Simulation summary

formula	space group	system	theory	remark	result
anatase HfO2 (001)	I4_1/amd	13.1 Å film	PBEsol	-	mean distance to the nearest neighbour 2.049 Å; distance between the film's outermost nuclei 11.45 Å; shortest distance between two atoms 2.042 Å
Y2ScAl2InN6	C2/m	-	PBEsol	-	formation energy -1.23 eV per atom
NbW2MoSe8	Pmm2	Sb_Se (next to 2 Nb and 1 W), 6.25% Sb	r2SCAN+rVV10	doubtful: the average over energy may be far from the value at the Fermi level itself, and can even change the other way	density of states within about 0.4 eV of the Fermi level 0.257 states/eV per atom
GeSiO4	Cmmm	(010) surface, 6.2 Å film	PBE	-	electron affinity 5.52 eV
EuInCdSb2	P3m1	-	r²SCAN	-	density of states within about 0.4 eV of the Fermi level 0.787 states/eV per atom; spin polarisation near the Fermi level 68.23 %; largest spin moment on one atom 6.545 μB
B2NP (11-20)	R3m	5.8 Å film	LDA	-	electron affinity 4.47 eV
C2As2Te	P-3m1	I_Te, 1 in 7	PBE+D3(BJ)	-	density of states within about 0.4 eV of the Fermi level 0.248 states/eV per atom
Sn2GeSe6	C2/m	2D sheet, 1 layer	r2SCAN+rVV10	doubtful: it includes the strain energy of another functional's geometry	formation energy -0.27 eV per atom